Computed values

[DFT (r2SCAN)] antiperovskite Y3AlC: partial DOS of Y 4d states at EF per eV and Y atom = 0.13, partial DOS of Al 3p states at EF per eV and Al atom = 0.059, partial DOS of C 2p states at EF per eV and C atom = 0.011
[r2SCAN+rVV10] trigonal Br8 Cs3 Cu2 Tl1 (space group P-3m1, no. 164): in-plane electron effective mass m*ab = 0.35 m₀, conduction-band effective mass along c = 14 m₀
[r2SCAN shifted to the HSE06 gap] monoclinic Ag1 B2 Ba2 O6 (space group C2/m, no. 12): long-wavelength refractive index = 2.29, optical dielectric constant = 5.26, long-wavelength birefringence = 1.220, birefringence at a wavelength of 589 nm = 3.873, direct absorption edge (α = 1 μm⁻¹) = 2.05 eV, theoretical E_onset − Eg = 0.08 eV
[r2SCAN + spin-orbit coupling] monoclinic C5H6O4Zn (space group P2/c, no. 13): spin-orbit-induced spin splitting in the valence band = 0.00 meV, valence-band spin-splitting coefficient α = 0.00 eV Å, energy separation of the spin-split conduction bands = 0.00 meV, spin-splitting coefficient α for conduction electrons = 0.00 eV Å
[DFT (r2SCAN)] tetragonal Mn1 N2 Ni1 (space group I-42d, no. 122): ΔEf = -0.16 eV per atom
[r2SCAN+rVV10] monoclinic C14H4N4O2S2 (space group P21/c, no. 14): 2p orbital population per N atom (occupied states) = 3.6, VBM-referenced center of mass of the occupied N 2p partial DOS = -3.51 eV, 3p orbital population per S atom (occupied states) = 3.1, VBM-referenced center of mass of the occupied S 3p partial DOS = -3.91 eV
[DFT (r2SCAN)] orthorhombic In1 Ni1 Sc1 (space group Pmma, no. 51): density of states at the Fermi level = 0.74 per eV per atom
[DFT (r2SCAN)] rhombohedral Co3 Cu3 Te8 (space group R-3m, no. 166): imaginary part of the interband dielectric function at 3 eV = 9.6, imaginary part of the interband dielectric function at 5 eV = 8.0